Computed values

ScAlN2 (R-3m) / DFT (PBEsol) / static permittivity 31